r2SCAN+rVV10 gives the reaction MoO2Cl2 → MoO2Cl* + Cl* on native oxide of Co metal (wurtzite CoO(0001) model, 5.7 bridging OH groups per nm²) (1.40 nm² cell) (remark: other bonds change too) a dTS(Mo–O) of the bond formed in the reaction of 1.77 Å, a dTS(Cl–Co) of the bond formed in the reaction of 2.35 Å, a dTS(Mo–Cl) of the bond cleaved in the reaction of 3.20 Å, a lower bound on the imaginary frequency of the transition state of 89 1/cm and a zero-point vibrational energy (ZPVE) correction to the transition-state energy vs separated reactants of 0.03 eV.
r2SCAN+rVV10 gives the reaction MoO2Cl2 → MoOCl2* + O* on clean (101̄0) surface of ruthenium (0.92 nm² cell) (remark: r2SCAN+rVV10's magnetism here may be an artefact) a dTS(Mo–O) of the bond cleaved in the reaction of 2.77 Å and a lower bound on the imaginary frequency of the transition state of 39 1/cm.
r2SCAN+rVV10 predicts that the reaction MoCl5 → MoCl4* + Cl* on OH-covered Cu₂O(100) (5.6 bridging OH per nm²), a model for native Cu oxide (1.43 nm² cell) has a dTS(Mo–O) of the bond formed in the reaction of 2.02 Å, a dTS(Cl–Cu) of the bond formed in the reaction of 2.49 Å, a dTS(Mo–Cl) of the bond cleaved in the reaction of 3.62 Å and a lower bound on the imaginary frequency of the transition state of 36 1/cm.
r2SCAN+rVV10 gives the reaction MoO2Br2 → MoO2Br* + Br* on amorphous Ta₂O₅ film surface with an areal OH density of 4.7/nm² (1.27 nm² cell) (remark: one patch of a glass that a learned potential made; other bonds change too; the saddle may be that of another motion; the slab has a lower form) a dTS(Mo–O) of the bond formed in the reaction of 1.94 Å, a dTS(Br–Ta) of the bond formed in the reaction of 2.78 Å, a dTS(Mo–Br) of the bond cleaved in the reaction of 2.75 Å and a lower bound on the imaginary frequency of the transition state of 21 1/cm.
r2SCAN+rVV10 gives the reaction MoOCl4 → MoOCl2* + Cl* + Cl* (in which further bonds part too, opening one of the surface's Si-O bonds) on dried amorphous SiO2, with strained, exposed Si and 1.4 free OH per nm² (1.45 nm² cell) (remark: one patch of a glass that a learned potential made; the slab has a lower form) a dTS(Mo–O) of the bond formed in the reaction of 2.11 Å, a dTS(Cl–Si) of the bond formed in the reaction of 2.17 Å, a dTS(Mo–Cl) of the bond cleaved in the reaction of 2.58 Å, a dTS(O–Si) of the bond cleaved in the reaction of 2.14 Å and a lower bound on the imaginary frequency of the transition state of 69 1/cm.
r2SCAN+rVV10 predicts that the reaction MoOCl4 → MoOCl3* + Cl* on amorphous TiO₂ film surface with an areal OH density of 4.1/nm² (1.46 nm² cell) (remark: one patch of a glass that a learned potential made) has a dTS(Mo–O) of the bond formed in the reaction of 2.03 Å, a dTS(Cl–Ti) of the bond formed in the reaction of 2.49 Å, a dTS(Mo–Cl) of the bond cleaved in the reaction of 3.21 Å and a lower bound on the imaginary frequency of the transition state of 70 1/cm.